Calculated properties

Formula	Case	Functional	Remark	Polarization reversal barrier [meV per formula unit]	Energy difference between the reversed and initial states at fixed dopant positions [meV per formula unit]	Spontaneous polarisation along c, taken as half the switched charge [μC cm⁻²]
polar orthorhombic (Pca21) Hf0.75Zr0.25O2 with Y on 12.5% of the cation sites and compensating vacancies on 3.12% of the O sites	stress-free, one quasi-random Hf21Zr7Y4O62 cell, uniform polarization reversal with the polar and spacer layers swapping roles	DFT (PBEsol)	not checked against measurements	44.3	41.6	41.6